Compound	Space group	Theory	Remark	Result
niobium platinum sulfide NbPt3S8	No. 164	hybrid DFT (HSE06)	-	density of states N(E) averaged over approximately EF ± 0.4 eV 0.271 states/eV per atom
barium palladium copper phosphide Ba2PdCuP2	No. 38	r2SCAN+SOC	doubtful	density of states N(E) averaged over approximately EF ± 0.4 eV 0.290 states/eV per atom
yttrium manganese iridium germanide YMnIrGe2	No. 22	DFT (PBEsol)	-	density of states N(E) averaged over approximately EF ± 0.4 eV 0.716 states/eV per atom; spin polarization near EF -30.11 %; highest Γ-point phonon frequency of the simulation cell 293.5 1/cm; highest spin magnetic moment among all atomic sites 2.614 μ_B
intermetallic NbCo	No. 123	DFT (PBEsol)	-	density of states N(E) averaged over approximately EF ± 0.4 eV 1.107 states/eV per atom; highest Γ-point phonon frequency of the simulation cell 278.7 1/cm